{"formula": "CaCoGa₄", "sg": "P2₁/m", "case": "Ni_Co, 1 out of 4", "xc": "PET-OMat-S (machine-learned potential)", "substitutional energy [eV]": -0.46}